Within DFT (r2SCAN), Sc₁₁Ru₄ (Fm-3m) is found to have a pressure derivative of the highest mode frequency of 3.1 cm-1/GPa, a Grüneisen parameter γ_i of the highest-wavenumber mode of 1.05, a minimum of −∂ln ω_i/∂ln V over modes with ω_i ≥ 50 cm-1 of 0.69 and a bulk modulus (K) of 97 GPa.

Within DFT (r2SCAN), Zn₂MoO₄(SeO₃) (P2₁) is found to have a pressure derivative of the highest mode frequency of 2.1 cm-1/GPa, a Grüneisen parameter γ_i of the highest-wavenumber mode of 0.10, a minimum of −∂ln ω_i/∂ln V over modes with ω_i ≥ 50 cm-1 of -1.4 and a bulk modulus (K) of 43 GPa.

YbGa (Pm-3m) was studied in DFT (r2SCAN), where its pressure derivative of the highest mode frequency equals 4.3 cm-1/GPa, its Grüneisen parameter γ_i of the highest-wavenumber mode equals 1.70, its minimum of −∂ln ω_i/∂ln V over modes with ω_i ≥ 50 cm-1 equals 1.7 and its bulk modulus (K) equals 54 GPa.

La(CN2)F (Cmcm) was studied in DFT (r2SCAN), where its pressure derivative of the highest mode frequency equals 6.2 cm-1/GPa, its Grüneisen parameter γ_i of the highest-wavenumber mode equals 0.31, its minimum of −∂ln ω_i/∂ln V over modes with ω_i ≥ 50 cm-1 equals -0.12 and its bulk modulus (K) equals 104 GPa.

MnNiAs (P-62m) was studied in DFT (r2SCAN), where its pressure derivative of the highest mode frequency equals 4.4 cm-1/GPa, its Grüneisen parameter γ_i of the highest-wavenumber mode equals 2.05, its minimum of −∂ln ω_i/∂ln V over modes with ω_i ≥ 50 cm-1 equals 1.4 and its bulk modulus (K) equals 117 GPa.

Within DFT (r2SCAN), TiAuAl (P6₃/mmc) is found to have a pressure derivative of the highest mode frequency of 3.9 cm-1/GPa, a Grüneisen parameter γ_i of the highest-wavenumber mode of 1.53, a minimum of −∂ln ω_i/∂ln V over modes with ω_i ≥ 50 cm-1 of 1.29 and a bulk modulus (K) of 134 GPa.

RuOCl₂ (Immm) was studied in r2SCAN+rVV10, where its pressure derivative of the highest mode frequency equals 13.2 cm-1/GPa, its Grüneisen parameter γ_i of the highest-wavenumber mode equals 0.56, its minimum of −∂ln ω_i/∂ln V over modes with ω_i ≥ 50 cm-1 equals 0.02 and its bulk modulus (K) equals 29 GPa.

GdZnSn2 (P4/nmm) was studied in DFT (r2SCAN), where its pressure derivative of the highest mode frequency equals 4.1 cm-1/GPa, its Grüneisen parameter γ_i of the highest-wavenumber mode equals 1.50, its minimum of −∂ln ω_i/∂ln V over modes with ω_i ≥ 50 cm-1 equals 1.4 and its bulk modulus (K) equals 63 GPa.

Y₂AgAuO₄ (P-6m2) was studied in DFT (r2SCAN), where its pressure derivative of the highest mode frequency equals 6.5 cm-1/GPa, its Grüneisen parameter γ_i of the highest-wavenumber mode equals 1.13, its minimum of −∂ln ω_i/∂ln V over modes with ω_i ≥ 50 cm-1 equals -0.5 and its bulk modulus (K) equals 117 GPa.

Fe₆GeSi (P4/mmm) was studied in DFT (r2SCAN), where its pressure derivative of the highest mode frequency equals 3.9 cm-1/GPa, its Grüneisen parameter γ_i of the highest-wavenumber mode equals 1.68 and its bulk modulus (K) equals 147 GPa.

Within DFT (r2SCAN), La₂Ni₂Zn (Immm) is found to have a pressure derivative of the highest mode frequency of 4.6 cm-1/GPa, a Grüneisen parameter γ_i of the highest-wavenumber mode of 1.90, a minimum of −∂ln ω_i/∂ln V over modes with ω_i ≥ 50 cm-1 of 0.0 and a bulk modulus (K) of 74 GPa.

Within r2SCAN+rVV10, NbS₂Br₂ (C2/m) is found to have a pressure derivative of the highest mode frequency of 2.7 cm-1/GPa, a Grüneisen parameter γ_i of the highest-wavenumber mode of 0.10, a minimum of −∂ln ω_i/∂ln V over modes with ω_i ≥ 50 cm-1 of 0.09 and a bulk modulus (K) of 22 GPa.

Within r2SCAN+rVV10, alpha-molybdic anhydride (Pnma) is found to have a pressure derivative of the highest mode frequency of 1.6 cm-1/GPa, a Grüneisen parameter γ_i of the highest-wavenumber mode of 0.06, a minimum of −∂ln ω_i/∂ln V over modes with ω_i ≥ 50 cm-1 of -0.61 and a bulk modulus (K) of 41 GPa.

WMo3 (P2/m) was studied in DFT (r2SCAN), where its pressure derivative of the highest mode frequency equals 2.0 cm-1/GPa, its Grüneisen parameter γ_i of the highest-wavenumber mode equals 2.16, its minimum of −∂ln ω_i/∂ln V over modes with ω_i ≥ 50 cm-1 equals 0.94 and its bulk modulus (K) equals 284 GPa.

Sr₂Hf₃O₈ (C2/m) was studied in DFT (r2SCAN), where its pressure derivative of the highest mode frequency equals 4.8 cm-1/GPa, its Grüneisen parameter γ_i of the highest-wavenumber mode equals 0.83, its minimum of −∂ln ω_i/∂ln V over modes with ω_i ≥ 50 cm-1 equals -0.1 and its bulk modulus (K) equals 115 GPa.

cubic spinel cobalt ferrite was studied in r2SCAN+U, where its pressure derivative of the highest mode frequency equals 4.6 cm-1/GPa, its Grüneisen parameter γ_i of the highest-wavenumber mode equals 1.28, its minimum of −∂ln ω_i/∂ln V over modes with ω_i ≥ 50 cm-1 equals -0.2 and its bulk modulus (K) equals 183 GPa. Experimentally, CoFe2O4 (Fd-3m) has a bulk modulus of 179.4 GPa (inverse spinel, 298 K, reciprocal of compressibility).

Within r2SCAN+rVV10, CdSnAsP (I2₁2₁2₁) is found to have a pressure derivative of the highest mode frequency of 7.2 cm-1/GPa, a Grüneisen parameter γ_i of the highest-wavenumber mode of 1.36, a minimum of −∂ln ω_i/∂ln V over modes with ω_i ≥ 50 cm-1 of -2.2 and a bulk modulus (K) of 62 GPa.

Within DFT (r2SCAN), Ga4As3P (P-43m) is found to have a pressure derivative of the highest mode frequency of 6.3 cm-1/GPa, a Grüneisen parameter γ_i of the highest-wavenumber mode of 1.41, a minimum of −∂ln ω_i/∂ln V over modes with ω_i ≥ 50 cm-1 of -1.0 and a bulk modulus (K) of 76 GPa.

strontium hexagallate magnetoplumbite was studied in DFT (r2SCAN), where its pressure derivative of the highest mode frequency equals 5.9 cm-1/GPa, its Grüneisen parameter γ_i of the highest-wavenumber mode equals 1.50, its minimum of −∂ln ω_i/∂ln V over modes with ω_i ≥ 50 cm-1 equals -0.4 and its bulk modulus (K) equals 196 GPa.

Within DFT (r2SCAN), calcium magnesium nitride (P-3m1) is found to have a pressure derivative of the highest mode frequency of 4.0 cm-1/GPa, a Grüneisen parameter γ_i of the highest-wavenumber mode of 0.86, a minimum of −∂ln ω_i/∂ln V over modes with ω_i ≥ 50 cm-1 of 0.81 and a bulk modulus (K) of 110 GPa.

indium mononitride (F-43m) was studied in DFT (r2SCAN), where its pressure derivative of the highest mode frequency equals 5.3 cm-1/GPa, its Grüneisen parameter γ_i of the highest-wavenumber mode equals 1.61, its minimum of −∂ln ω_i/∂ln V over modes with ω_i ≥ 50 cm-1 equals 1.61 and its bulk modulus (K) equals 140 GPa. Measurements on InN (wurtzite, P63mc) find a bulk modulus of 125 GPa (X-ray diffraction).

MgHgCd₂S₄ (I-42m) was studied in r2SCAN+rVV10, where its pressure derivative of the highest mode frequency equals 10.8 cm-1/GPa, its Grüneisen parameter γ_i of the highest-wavenumber mode equals 1.90, its minimum of −∂ln ω_i/∂ln V over modes with ω_i ≥ 50 cm-1 equals -1.1 and its bulk modulus (K) equals 62 GPa.

Within DFT (r2SCAN), Ca₃Al₂Si₂ (Immm) is found to have a pressure derivative of the highest mode frequency of 8.7 cm-1/GPa, a Grüneisen parameter γ_i of the highest-wavenumber mode of 1.04, a minimum of −∂ln ω_i/∂ln V over modes with ω_i ≥ 50 cm-1 of 0.5 and a bulk modulus (K) of 51 GPa.

Within DFT (r2SCAN), ThMn₂Ge₂ (I4/mmm) is found to have a pressure derivative of the highest mode frequency of 4.0 cm-1/GPa, a Grüneisen parameter γ_i of the highest-wavenumber mode of 1.59, a minimum of −∂ln ω_i/∂ln V over modes with ω_i ≥ 50 cm-1 of 1.2 and a bulk modulus (K) of 97 GPa.

V₂Cr₂C₃ (C2/m) was studied in DFT (r2SCAN), where its pressure derivative of the highest mode frequency equals 5.1 cm-1/GPa, its Grüneisen parameter γ_i of the highest-wavenumber mode equals 1.37, its minimum of −∂ln ω_i/∂ln V over modes with ω_i ≥ 50 cm-1 equals 0.42 and its bulk modulus (K) equals 197 GPa.

scandium(III) molybdate (Pbcn) was studied in DFT (r2SCAN), where its pressure derivative of the highest mode frequency equals 4.9 cm-1/GPa, its Grüneisen parameter γ_i of the highest-wavenumber mode equals 0.15 and its bulk modulus (K) equals 30 GPa.

Within DFT (r2SCAN), Zn₄InGaO₇ (P6₃/mmc) is found to have a pressure derivative of the highest mode frequency of 5.7 cm-1/GPa, a Grüneisen parameter γ_i of the highest-wavenumber mode of 1.46, a minimum of −∂ln ω_i/∂ln V over modes with ω_i ≥ 50 cm-1 of -1.8 and a bulk modulus (K) of 164 GPa.

Within DFT (r2SCAN), CsCl-type ScMg is found to have a pressure derivative of the highest mode frequency of 6.7 cm-1/GPa, a Grüneisen parameter γ_i of the highest-wavenumber mode of 1.29, a minimum of −∂ln ω_i/∂ln V over modes with ω_i ≥ 50 cm-1 of 1.29 and a bulk modulus (K) of 52 GPa.

Within DFT (r2SCAN), LaIrIn₂ (Cmcm) is found to have a pressure derivative of the highest mode frequency of 3.2 cm-1/GPa, a Grüneisen parameter γ_i of the highest-wavenumber mode of 1.90, a minimum of −∂ln ω_i/∂ln V over modes with ω_i ≥ 50 cm-1 of 1.3 and a bulk modulus (K) of 89 GPa.

Li₈GeO₆ (P6₃cm) was studied in DFT (r2SCAN), where its pressure derivative of the highest mode frequency equals 6.0 cm-1/GPa, its Grüneisen parameter γ_i of the highest-wavenumber mode equals 0.62, its minimum of −∂ln ω_i/∂ln V over modes with ω_i ≥ 50 cm-1 equals 0.2 and its bulk modulus (K) equals 81 GPa.

Within DFT (r2SCAN), Ti6CO2 (P-31m) is found to have a pressure derivative of the highest mode frequency of 5.0 cm-1/GPa, a Grüneisen parameter γ_i of the highest-wavenumber mode of 1.53, a minimum of −∂ln ω_i/∂ln V over modes with ω_i ≥ 50 cm-1 of 0.72 and a bulk modulus (K) of 196 GPa.

wurtzite-stannite Cu₂HgSiS₄ was studied in DFT (r2SCAN), where its pressure derivative of the highest mode frequency equals 7.3 cm-1/GPa, its Grüneisen parameter γ_i of the highest-wavenumber mode equals 1.12, its minimum of −∂ln ω_i/∂ln V over modes with ω_i ≥ 50 cm-1 equals -0.9 and its bulk modulus (K) equals 79 GPa.